{"compound": "orthorhombic RuB2", "space_group": "Pmmn", "system": "biaxially strained by +1% in the (100) plane", "method": "r2SCAN", "maximum distance from B to its first-shell neighbors [angstrom]": 1.890, "perpendicular strain ε_⊥ along the (100) normal [%]": -0.643}
{"compound": "triclinic GaB4As3PSb", "space_group": "P1", "method": "r2SCAN", "maximum distance from B to its first-shell neighbors [angstrom]": 2.287}